NiMnO3 (R3c, #161) by r2SCAN+rVV10 => maximum atomic magnetic moment μ_max 2.43 μB, μ_0M_s 0.25 T, ferromagnetic stabilization energy relative to the lowest competing magnetic order -72 meV per magnetic atom [lab value: NiMnO3 (R-3): ordered moment = 2.2 μB (for Mn, neutron diffraction); NiMnO3 (ilmenite, R-3): saturation magnetisation = 0.126 T (298 K)]
RbPdF3 (Pm-3m, #221) by r²SCAN => maximum atomic magnetic moment μ_max 1.22 μB, μ_0M_s 0.00 T, ferromagnetic stabilization energy relative to the lowest competing magnetic order -382 meV per magnetic atom
KNaIn2Te4 (I422) by r²SCAN => theoretical density 4.96 g/cc, E_coh 2.79 eV per atom
Cs2NiI4 (I4/mmm) by r2SCAN+rVV10 => theoretical density 4.78 g/cc, E_coh 2.89 eV per atom
LiCu3ZrS4 (P-43m, #215) by r²SCAN => cell volume per atom 19.5 A^3/atom
Cu2Mg(PO4)2 (P1, #1) by r²SCAN (remark: the crystal is unstable) => energy required to liberate one O2 molecule 2.91 eV per molecule
CaLaIn4 (P63/mmc, #194) by r²SCAN => calculated band gap 0.00 eV
double perovskite NaLa2TaO6 by HSE06 => calculated direct band gap 5.85 eV